SiH4* dissociation to SiH3* + H* at the (111) surface of copper; harmonic transition-state theory on RPBE//rev-vdW-DF2; log10 of the backward rate constant in s⁻¹ (300 °C, per site at unit coverages): 8.6; log10 of the reaction probability per collision from the gas (300 °C): -5.5
m-hafnium dioxide, potassium interstitial (K_i); DD-RSH-CAM (remark: the carriers may be the host's own; a lower state may be missing; this method missed its lab check on levels); zero phonon line (hole capture at charge 0): 6.04 eV; relaxation energy (hole capture at charge 0): 0.67 eV; mean phonon energy (hole capture at charge 0): 70 meV; lower bound on the Huang Rhys factor (hole capture at charge 0): 9.5; classical barrier to nonradiative capture (hole capture at charge 0): 10.87 eV; emission peak if radiative (hole capture at charge 0): 5.38 eV
aqueous cleavage of the Si-H bond of SiH(SiH3)2-H (a cluster model of silicon) by HF with H3O⁺, 3 further explicit waters, etchant at 1 mol/L, its parts already together, direct path with no adduct; LC-ωPBE-D3(BJ)/SMD//B3LYP-D4 (remark: this method missed its lab check); Gibbs energy of the reactant complex relative to the separated reactants (25 °C): 29.3 kJ/mol; Gibbs energy of the transition state relative to the separated reactants (Si-F forms, Si-H breaks and 3 H transfers, 25 °C): 104.8 kJ/mol; Gibbs energy of the product complex relative to the separated reactants (25 °C): -20.3 kJ/mol
clean molybdenum (110) surface, reaction MoO2Cl2 → MoO2Cl* + Cl* at a full inhibitor layer of trimethoxy(phenyl)silane (bound by SiPh(OMe)3 → SiC9H13O3* + ½ H2; 1.3 per nm²), less one molecule per cell,, 1.54 nm² cell, gas at 10 Pa; transition-state theory on r²SCAN+rVV10 (remark: not checked against measurements; an upper limit; with estimated vibrations); log10 of the net rate per site in s⁻¹, ignoring competing reactions (250 °C): 4.2; log10 of the net rate per site in s⁻¹, ignoring competing reactions (400 °C): 4.2; log10 of the net rate per site in s⁻¹, ignoring competing reactions (550 °C): 4.1
BCl3/a-InGaZnO4, clean amorphous surface, coverage 0.86 per nm², intact; r²SCAN+rVV10 (remark: partly dissociated, with a bond stretched by over 18%; one small patch, and a learned potential made the glass; at best metastable, as a reacted form is lower in r2SCAN+rVV10); shortest bond from adsorbate Cl to surface Zn: 2.59 Å; shortest bond from adsorbate Cl to surface Ga: 2.38 Å; shortest bond from adsorbate B to surface O: 1.41 Å; largest change in B-Cl bond length on adsorption: 0.328 Å
clean (010) face of orthorhombic NiSi (Pnma, shortest axis b), N atom (bonded to 2 C and Si; one of 2 alike) of intact adsorbed SiH(NMe2)3, coverage 0.89 per nm²; PBEsol ΔSCF on r²SCAN+rVV10 geometries (remark: not checked against measurements; the thin slab distorts; the surface is metastable, as it has a lower form; at best metastable, as a reacted form is lower; the hole is probably overscreened in this small cell); core-level N 1s binding-energy shift (relative to N bonded to 2 C and Si in gaseous SiH(NMe2)3, after adding the adsorbate-free surface's work function): -0.23 eV
loss of H⁺ from gas-phase SiH2(PH3)⁺ leaving neutral SiH(PH3); ωB97M-V//ωB97X-D3(BJ) (remark: not checked against measurements); dissociation energy at 0 K: 9.21 eV
gaseous Se(NH2)(NEtMe)⁻, doublet, in loosely held pieces, anion of: amido(ethylmethylamido)selenium; ωB97X-D3(BJ) (remark: the ion is at best metastable); zero-point energy: 3.617 eV
anatase titanium(IV) oxide in No. 141, copper at the titanium position (Cu_Ti), charge -2, spin 1/2, about C2v symmetry, nucleus: Ti with 6 O at 1.86 to 2.01 Å, 3.71 Å from the atom with the most spin, mean of 2 alike; r²SCAN on HSE06 geometries (remark: hardly checked against measurements for such a metal; in a test radical the isotropic part was over 25% off the all-electron value); isotropic ⁴⁷Ti hyperfine coupling a: -1.88 MHz; axial ⁴⁷Ti hyperfine coupling b (A∥ = a + 2b): -0.49 MHz
gaseous VS2⁺, rearranged, cation of: vanadium disulfide; ωB97M-V//ωB97X-D3(BJ) (remark: spin-contaminated); ground-state spin multiplicity: 3
bare Ru(0001), reaction Hf(NMe2)4 → C8H23HfN4* + H* (by C-H scission; Hf(NMe2)4 = tetrakis(dimethylamido)hafnium) at a full inhibitor layer of trimethoxy(propyl)silane (bound by Si(nPr)(OMe)3 → SiC6H15O3* + ½ H2; 1.9 per nm²), 1.57 nm² cell, gas at 10 Pa; transition-state theory on r²SCAN+rVV10 (remark: not checked against measurements; assumes that the H is carried off; with estimated vibrations); log10 of the net rate per site in s⁻¹, ignoring competing reactions (150 °C): -11.3; log10 of the net rate per site in s⁻¹, ignoring competing reactions (250 °C): -10.5; log10 of the net rate per site in s⁻¹, ignoring competing reactions (350 °C): -9.8
glassy Si2N2O, one Kr atom, at one cell's bottleneck, in a ring of 6 Si, 3 N and 3 O atoms, centred 1.46 Å from the nearest atom of the undisturbed glass, closest contact Kr to Si 2.24 Å; rev-vdW-DF2 on r²SCAN+rVV10 geometries (remark: not checked against measurements; a learned potential made the glass; bonds of the glass change; counted from a lower form of the glass); barrier to diffusion (highest point of the easiest path through the glass, relative to the lowest site): 6.64 eV
atomic H adsorbed on bare β-Mo2N(001), coverage 0.69 per nm²; r²SCAN+rVV10 (remark: the surface is metastable, as it has a lower form); net Bader charge on the adsorbate: -0.47 e; work function change on adsorption: 0.00 eV; magnitude of the adsorbate's Hirshfeld spin moment: 0.00 μB
Hf2CuGe4 in No. 63, r2SCAN structure, axes c < a < b; r²SCAN with spin–orbit coupling; mean Fermi velocity: 6.04 ×10⁵ m/s
a single Ir adatom on bare TaC(100); r²SCAN+rVV10 (remark: this method missed its lab check on metal adatoms); adsorption energy from the free atom (negative if bound): -5.673 eV
reaction (Cp)* → cyclo[CCHCHCHCH]* + H* on Si-terminated C54-TiSi2(111); r²SCAN+rVV10//rev-vdW-DF2 (remark: not checked against measurements; the surface itself rearranges); reaction energy (each species adsorbed separately): 0.10 eV